Computed values

1. GaIn₂SeS₃ (space group P3m1), atomically thin sheet, 1 layer thick: r²SCAN+D3(BJ) mean distance to the nearest neighbour 2.452 Å, height between the outermost atoms 9.724 Å, lattice constant a 3.940 Å
2. Mg2Zn (space group P-62m), (10-10) surface, 13.9 Å film: WC work function 3.00 eV